With DFT (r2SCAN), we obtain for C incorporated on the O sublattice in β-Ga2O3 [C2/m] (charge +4, on the O site with 3 Ga at 1.84 to 1.94 Å) (remark: such values missed their lab check, which had only other elements) an initial-state Ga 2p binding-energy shift from the perfect crystal (one atom 1.3 Å from the defect's centre) of 2.27 eV, an initial-state Ga 2p binding-energy shift from the perfect crystal (one atom 1.9 Å from the defect's centre) of 1.54 eV, an initial-state Ga 2p binding-energy shift from the perfect crystal (one atom 3.6 Å from the defect's centre, the lower in value of 2 sorts there) of 1.56 eV, an initial-state Ga 2p binding-energy shift from the perfect crystal (one atom 3.6 Å from the defect's centre, the higher in value of 2 sorts there) of 1.87 eV and an initial-state Ga 2p binding-energy shift from the perfect crystal (one atom 3.8 Å from the defect's centre) of 1.60 eV.

Calculations on the P–H complex (P_N–H_i) in wurtzite GaN [P63mc] (charge +1) with DFT (r2SCAN) (remark: such values missed their lab check, which had only other elements) yield an initial-state Ga 2p binding-energy shift from the perfect crystal (one atom 1.7 Å from the defect's centre) of 1.50 eV, an initial-state Ga 2p binding-energy shift from the perfect crystal (mean over 2 atoms 2.5 Å from the defect's centre) of 0.56 eV, an initial-state Ga 2p binding-energy shift from the perfect crystal (one atom 2.6 Å from the defect's centre) of 0.54 eV, an initial-state Ga 2p binding-energy shift from the perfect crystal (one atom 3.2 Å from the defect's centre) of 0.56 eV and an initial-state Ga 2p binding-energy shift from the perfect crystal (mean over 2 atoms 3.5 Å from the defect's centre) of 0.46 eV.